DFT results

(10-11)-oriented RhCo<sub>4</sub> surface (R-3m), slab thickness = 8.8 Å; r2SCAN; magnetic moment per atom 1.66 Bohr magnetons per atom
TaIr<sub>2</sub>Cu (I4/mmm), neutral Ir vacancy, supercell of 32 atoms; N12; near-Fermi-level density of states (DOS, window half-width ≈ 0.4 eV) 0.583 states/eV per atom
(110)-oriented Nb<sub>2</sub>Ru<sub>3</sub>Al surface (P4/mmm), slab thickness = 8.8 Å; r2SCAN; specific surface energy 2.16 J/m²
FeIr<sub>2</sub>Rh (I4/mmm); PET-OMat-S (machine-learned potential); B<sub>0</sub> 164 GPa
W<sub>3</sub>Si<sub>5</sub>C<sub>8</sub> (Cm); r2SCAN; a 19.81 angstrom; unit cell dimension b 3.184 angstrom; lattice parameter c 5.883 angstrom
germanium disulfide (Fdd2), substitutional In impurity at the Ge site (site 1 of 2), 1 out of 12; DD-r²SCANH; calculated largest gap near E<sub>F</sub> 3.422 eV; calculated energy separation between the highest filled and lowest empty states 0.433 eV; net spin magnetization integrated over the cell 1 μ_B; maximum local spin moment 0.140 μ_B; vs measured: undoped GeS2 (amorphous, glass): optical gap 3.2 eV (approximate)
Ac<sub>3</sub>O<sub>4</sub>I (P4/mmm); r2SCAN; a 4.274 angstrom; lattice parameter c 10.17 angstrom
Sr<sub>2</sub>Rh<sub>3</sub>AgSb<sub>4</sub> (P-4m2), substitutional Ru impurity at the Rh site (4-fold site), doped with 8.33% ruthenium; r2SCAN; a 4.654 angstrom; lattice parameter c 10.58 angstrom; mean dopant-site bond length (CN = 4) 2.708 angstrom; change in average atomic volume -0.015 %
(110)-oriented Y<sub>4</sub>N<sub>2</sub>STe<sub>2</sub> surface (C2/m), slab thickness = 11.1 Å; PET-MAD-S 1.6 (machine-learned potential); specific surface energy 0.78 J/m²
Cd4HgS3Te2 (Cm), P substituting for Te (site 1 of 2), 1 in 6; OFR2 (remark: doubtful: it includes the strain energy of another functional's geometry); substitutional energy 1.20 eV
Ti5TaIn4 (P4/mmm), (101) surface, 11.7 Å film; HSE06; near-Fermi-level density of states (DOS, window half-width ≈ 0.2 eV) 0.617 states/eV per atom
LaAuO<sub>3</sub> (P2<sub>1</sub>/m); r2SCAN; calculated bandgap 2.05 eV
Sc5AgSe4S4 (Imm2); HSE06; calculated bandgap 2.24 eV
(11-20)-oriented AuSn<sub>2</sub>Bi surface (R3m), slab thickness = 8.5 Å; PBEsol; work function φ 4.11 eV
(110)-oriented HfNbMnCo surface (F-43m), slab thickness = 6.5 Å; optB88-vdW; near-Fermi-level density of states (DOS, window half-width ≈ 0.2 eV) 1.139 states/eV per atom; near-E<sub>F</sub> spin polarization -22.54 %; maximum local spin moment 2.404 μ_B
orthorhombic cadmium stannate, substitutional Au impurity at the Sn site, 1 out of 4; SCAN+rVV10; net spin magnetization integrated over the cell 0.939 μ_B; maximum local spin moment 0.369 μ_B